DFT (r2SCAN) run on InB2P2As in P3m1, (11-20) surface, 5.2 Å film finished: nearest-neighbor distance averaged over all atoms = 2.015 Å, extent of the slab's atomic coordinates along the surface normal = 4.704 Å, minimum nearest-neighbour distance = 1.738 Å